DFT results

| Compound | Case | Functional | Remark | log10 of the net rate per site in s⁻¹ at 150 °C, for this reaction in the absence of competing ones | log10 of the net rate per site in s⁻¹ at 250 °C, for this reaction in the absence of competing ones | log10 of the net rate per site in s⁻¹ at 350 °C, for this reaction in the absence of competing ones |
|---|---|---|---|---|---|---|
| amorphous SiO2 with 4.1×10¹⁴ OH/cm² | reaction [C6H4N3]* + Ru(EtCp)2 → EtCp* + [C6H4N3]Ru(EtCp) (Ru(EtCp)2 = bis(ethylcyclopentadienyl)ruthenium) at a full inhibitor layer of benzotriazole (bound by benzotriazole + OH* → C6H4N3* + H2O; 2.1 per nm²), less one molecule per cell,, 1.45 nm² cell, gas at 10 Pa | transition-state theory on HSE06-D3(BJ)//r2SCAN+rVV10 | not checked against measurements; from a constrained structure, not a true saddle; one patch of a glass that a learned potential made; the reference layer relaxed to a lower form; the separated products may be too high; the slab has a lower form; with estimated vibrations | -29.6 | -23.3 | -19.0 |